Simulation summary

Q: What does r²SCAN+SOC give for A15 Ti₃Au?
A: The electronic DOS in a window of about ±0.4 eV centered on the Fermi energy is 0.972 states/eV per atom.